Computed values

Task: estimate the DFT-PBEsol result for the band of the Hf-O stretch of O bonded to Hf and Mo (mixed with the antisymmetric Hf-O stretch of O bonded to three Hf and Mo; Mo-O stretch of O bonded to three Hf and Mo; one mode per cell) at the reacting site after the step O-H* + MoO2Cl2 → O-MoO2Cl* + HCl on hydroxyl-terminated monoclinic HfO<sub>2</sub>(-111) with 2.3 terminal and 2.3 bridged OH per nm² (1.3 nm² cell) (remark: not checked against measurements; the product may have lower forms).
Answer: infrared intensity (per cell, field normal to the surface) 8.2 km/mol

Task: estimate the DFT-r2SCAN result for In at the Ti position (In<sub>Ti</sub>) in titanium carbosilicide [No. 194] (the lowest of the inequivalent sites).
Answer: Bader charge of In 0.88 e, magnetic moment of In 0 μB, relaxation volume 6.8 Å³, shortest In-C distance 2.36 Å and shortest In-Si distance 2.77 Å